Computed values

## CaNbV$_2$N$_5$ in Cmcm, no. 63
DFT-r2SCAN results
density: 5.31 g/cm³
energy above competing phases: 82 meV/atom
cohesive energy: 5.81 eV/atom
states at Fermi level: 0.32 per eV per atom

## Ti$_2$GeO$_2$ in Cmcm, no. 63
DFT-r2SCAN results
density: 5.17 g/cm³
energy above competing phases: 197 meV/atom
cohesive energy: 5.88 eV/atom
states at Fermi level: 0.54 per eV per atom

## SrMg$_3$In in Pmma, no. 51
DFT-r2SCAN results
density: 3.31 g/cm³
energy above competing phases: 3 meV/atom
cohesive energy: 2.12 eV/atom
states at Fermi level: 0.34 per eV per atom

## Y$_2$Zn$_2$O$_5$ in Pc, no. 7
DFT-r2SCAN results
density: 5.42 g/cm³
energy above competing phases: 77 meV/atom
cohesive energy: 5.62 eV/atom

## MnOs$_2$B$_2$ in P$\bar{3}$m1, no. 164
DFT-r2SCAN results
density: 13.52 g/cm³
energy above competing phases: 120 meV/atom
cohesive energy: 6.54 eV/atom
states at Fermi level: 0.29 per eV per atom

## Cu$_2$CrO$_5$ in I4$_1$/a, no. 88
DFT-r2SCAN results
density: 4.66 g/cm³
cohesive energy: 4.40 eV/atom

## BaAgZnO$_3$ in Cm, no. 8
DFT-r2SCAN results
density: 5.92 g/cm³
energy above competing phases: 86 meV/atom
cohesive energy: 4.02 eV/atom
states at Fermi level: 0.16 per eV per atom

## BiRuO5 in P-1, no spin
r2SCAN+rVV10 results
density: 7.54 g/cm³
cohesive energy: 4.33 eV/atom
states at Fermi level: 0.582 per eV per atom

## Mn$_3$ZrS$_5$ in P2/c, no. 13
r2SCAN+rVV10 results
density: 4.03 g/cm³
energy above competing phases: 17 meV/atom
cohesive energy: 4.84 eV/atom

## WAsBr in Pnma
DFT-PBEsol results
density: 8.49 g/cm³
energy above competing phases: 212 meV/atom
states at Fermi level: 0.12 per eV per atom

## orthorhombic Y$_2$TiO$_5$ in Pnma, no. 62
r2SCAN+rVV10 results
density: 4.94 g/cm³
cohesive energy: 7.25 eV/atom

## LiAgF$_4$ in Pbcm, no. 57
DFT-r2SCAN results
density: 4.45 g/cm³
energy above competing phases: 7 meV/atom
cohesive energy: 3.19 eV/atom

## Cu$_2$Mn$_3$Te$_4$ in Pbcn, no. 60
DFT-r2SCAN results
density: 5.93 g/cm³
cohesive energy: 3.31 eV/atom

## FeGeF$_7$ in P2$_1$/c, no. 14
r2SCAN+U+rVV10 results
density: 4.13 g/cm³
energy above competing phases: 15 meV/atom

## Fe$_5$Pd in P4/mmm, no. 123
DFT-r2SCAN results
density: 8.56 g/cm³
energy above competing phases: 6 meV/atom
cohesive energy: 4.61 eV/atom
states at Fermi level: 0.63 per eV per atom

## MgPtSn$_2$ in Cmce, no. 64
DFT-r2SCAN results
density: 8.58 g/cm³
energy above competing phases: 102 meV/atom
cohesive energy: 3.92 eV/atom
states at Fermi level: 0.29 per eV per atom

## Bi2NbO5 in P-1
r2SCAN+rVV10 results
density: 8.24 g/cm³
energy above competing phases: 31 meV/atom
cohesive energy: 5.28 eV/atom
states at Fermi level: 0.03 per eV per atom

## Al$_2$VO$_4$ in Pma2, no. 28
r2SCAN+U results
density: 4.18 g/cm³

## Ta$_5$B$_3$ in Cmcm, no. 63
DFT-r2SCAN results
density: 14.98 g/cm³
energy above competing phases: 21 meV/atom
cohesive energy: 7.97 eV/atom

## SnSi5 in Imm2
DFT-r2SCAN results
density: 3.23 g/cm³
energy above competing phases: 75 meV/atom
cohesive energy: 4.36 eV/atom

## Ba$_2$MoN$_2$ in I4/m, no. 87
DFT-r2SCAN results
density: 5.67 g/cm³
energy above competing phases: 232 meV/atom
cohesive energy: 4.49 eV/atom
states at Fermi level: 0.25 per eV per atom

## manganese phosphide (MnP) in P6$_3$/mmc, no. 194
DFT-r2SCAN results
density: 5.06 g/cm³
cohesive energy: 3.86 eV/atom
states at Fermi level: 0.524 per eV per atom
expt.: MnP (Pnma): density = 5.776 g/cm³ (X-ray)

## Zn$_4$Be$_3$Se$_7$ in R3, no. 146
r2SCAN+rVV10 results
density: 4.99 g/cm³
energy above competing phases: 13 meV/atom
cohesive energy: 3.52 eV/atom

## ZrRuO$_4$ in Pca2$_1$, no. 29
DFT-r2SCAN results
density: 6.42 g/cm³
energy above competing phases: 68 meV/atom
cohesive energy: 6.29 eV/atom
states at Fermi level: 0.15 per eV per atom